{"formula": "amorphous InGaZnO4 with a low mass density of 4.75 g cm⁻³", "case": "Zn atom (bonded to 4 O at 1.92 to 2.01 Å), defect-free, melt-quenched sample 1", "xc": "r2SCAN with semicore states", "remark": "such values missed their lab check; a learned potential made the glass", "⁶⁷Zn quadrupolar coupling constant C_Q [MHz]": 18.3}